clean TiN(100), MoO2Br2 adsorbed on a full inhibitor layer of acetylacetone (enol) (bound by Hacac → C5H7O2* + ½ H2; 3.4 per nm²), less one molecule per cell,, 1.78 nm² supercell, gas pressure 10 Pa
functional: transition-state theory on rev-vdW-DF2//r²SCAN+rVV10
remark: not checked against measurements; the adsorbed precursor is ionized, so this holds only at about one per cell; with estimated vibrations
log₁₀ of the equilibrium fractional surface coverage of the undissociated molecule at 400 °C, reactions excluded: -7.5

clean ruthenium (0001) surface, bis(ethylcyclopentadienyl)ruthenium adsorbed on a full inhibitor layer of butylphosphonic acid (bound by BuPO3H2 → PC4H10O3* + ½ H2; 5.7 per nm²), 1.57 nm² supercell, gas pressure 10 Pa
functional: transition-state theory on optB88-vdW//r²SCAN+rVV10
remark: not checked against measurements; the reference layer relaxed to a lower form; with estimated vibrations
log₁₀ of the equilibrium fractional surface coverage of the undissociated molecule at 250 °C, reactions excluded: -5.5

amorphous Si3N4 film surface with NH2 and NH site densities of 4.3 and 4.3 nm⁻², respectively, MoO2Cl2 adsorbed on a full inhibitor layer of benzoic acid (bound by PhCOOH + NH2* → C7H5O2* + NH3; 4.3 per nm²), less one molecule per cell,, 1.16 nm² supercell, gas pressure 10 Pa
functional: transition-state theory on rev-vdW-DF2//r²SCAN+rVV10
remark: not checked against measurements; one patch of a glass that a learned potential made; the slab has a lower form; with estimated vibrations
log₁₀ of the equilibrium fractional surface coverage of the undissociated molecule at 400 °C, reactions excluded: -9.5

bare W(110), MoCl5 adsorbed on a full inhibitor layer of hexanethiol (bound by HexSH → C6H13S* + ½ H2; 6.1 per nm²), 1.48 nm² cell, gas at 10 Pa
functional: transition-state theory on rev-vdW-DF2//r²SCAN+rVV10
remark: not checked against measurements; each molecule is taken to wait as the bound ion; the adsorbed precursor is ionized, so this holds only at about one per cell; with estimated vibrations
log₁₀ of the equilibrium fractional surface coverage of the undissociated molecule at 400 °C, reactions excluded: -5.6

AlN(0001), with NH2 on three in four of the top Al atoms and NH3 on the rest, (2,4-dimethylpentadienyl)(ethylcyclopentadienyl)ruthenium adsorbed, 1.00 nm² cell, gas at 10 Pa
functional: transition-state theory on optB88-vdW//r²SCAN+rVV10
remark: not checked against measurements; crowded by its periodic images; the polar slab has an unscreened field
log₁₀ of the equilibrium fractional surface coverage of the undissociated molecule at 250 °C, reactions excluded: -5.2

amorphous SiO2 with a methylated surface, used as a model of SiOCH, having 2.8 Si-CH3 and 1.4 OH per square nanometer, bis(ethylcyclopentadienyl)ruthenium adsorbed on a full inhibitor layer of benzoic acid (bound by PhCOOH + OH* → C7H5O2* + H2O; 0.7 per nm²), 1.45 nm² supercell, gas pressure 10 Pa
functional: transition-state theory on ωB97M-V//r²SCAN+rVV10
remark: not checked against measurements; one patch of a glass that a learned potential made; the slab may have a lower form; with estimated vibrations
log₁₀ of the equilibrium fractional surface coverage of the undissociated molecule at 250 °C, reactions excluded: -6.4

a-Si2N2O with NH2, OH and NH surface densities of 1.7, 3.4 and 3.4 nm⁻², Si3H8 adsorbed, 1.18 nm² supercell, gas pressure 10 Pa
functional: transition-state theory on ωB97M-V//r²SCAN+rVV10
remark: not checked against measurements; one patch of a glass that a learned potential made; the slab has a lower form
log₁₀ of the equilibrium fractional surface coverage of the undissociated molecule at 250 °C, reactions excluded: -7.3

a-HfO2 (6.7 OH/nm²), tetrakis(dimethylamido)hafnium adsorbed on a full inhibitor layer of butylamine (bound by BuNH2 + OH* → C4H10N* + H2O; 4.2 per nm²), less one molecule per cell,, 1.19 nm² supercell, gas pressure 10 Pa
functional: transition-state theory on optB88-vdW//r²SCAN+rVV10
remark: not checked against measurements; one patch of a glass that a learned potential made; the adsorbed precursor has a lower state, perhaps behind a barrier; with estimated vibrations
log₁₀ of the equilibrium fractional surface coverage of the undissociated molecule at 250 °C, reactions excluded: -5.2

a-Ta2O5 (4.7 OH/nm²), MoO2Br2 adsorbed, 1.27 nm² supercell, gas pressure 10 Pa
functional: transition-state theory on r²SCAN+rVV10
remark: not checked against measurements; includes a surface proton's move; one patch of a glass that a learned potential made; the slab has a lower form
log₁₀ of the equilibrium fractional surface coverage of the undissociated molecule at 250 °C, reactions excluded: -0.4

amorphous Al2O3 with 7.2 OH per nm², bis(ethylbenzene)molybdenum adsorbed on a full inhibitor layer of acetylacetone (enol) (bound by Hacac + OH* → C5H7O2* + H2O; 3.6 per nm²), less one molecule per cell,, 1.11 nm² cell, gas at 10 Pa
functional: transition-state theory on rev-vdW-DF2//r²SCAN+rVV10
remark: not checked against measurements; crowded by its periodic images; one patch of a glass that a learned potential made; the slab has a lower form; with estimated vibrations
log₁₀ of the equilibrium fractional surface coverage of the undissociated molecule at 250 °C, reactions excluded: -9.2

bare Mo(110), Mo(CO)6 adsorbed on a full inhibitor layer of 1-hexyne (bound by BuCCH → C6H9* + ½ H2; 5.9 per nm²), 1.54 nm² cell, gas at 10 Pa
functional: transition-state theory on rev-vdW-DF2//r²SCAN+rVV10
remark: not checked against measurements; with estimated vibrations
log₁₀ of the equilibrium fractional surface coverage of the undissociated molecule at 250 °C, reactions excluded: -10.7

clean copper (111) surface, tetrakis(dimethylamido)hafnium adsorbed on a full inhibitor layer of 1-octanethiol (bound by OctSH → C8H17S* + ½ H2; 6.1 per nm²), less one molecule per cell,, 1.48 nm² supercell, gas pressure 10 Pa
functional: transition-state theory on optB88-vdW//r²SCAN+rVV10
remark: not checked against measurements; with estimated vibrations
log₁₀ of the equilibrium fractional surface coverage of the undissociated molecule at 250 °C, reactions excluded: -8.2

W native oxide, modeled as a-WO3 with 4.1 OH/nm², MoO2Cl2 adsorbed on a full inhibitor layer of butanethiol (bound by BuSH + OH* → C4H9S* + H2O; 4.1 per nm²), 1.46 nm² supercell, gas pressure 10 Pa
functional: transition-state theory on r²SCAN+rVV10
remark: not checked against measurements; one patch of a glass that a learned potential made; with estimated vibrations
log₁₀ of the equilibrium fractional surface coverage of the undissociated molecule at 400 °C, reactions excluded: -7.9

hydrogen-passivated Si0.5Ge0.5(100)-(2×1) surface with a single H on every dimer atom, methylsilane adsorbed, 1.22 nm² supercell, gas pressure 10 Pa
functional: transition-state theory on HSE06-D3(BJ)//r²SCAN+rVV10
remark: not checked against measurements; one random arrangement of the alloy
log₁₀ of the equilibrium fractional surface coverage of the undissociated molecule at 250 °C, reactions excluded: -7.8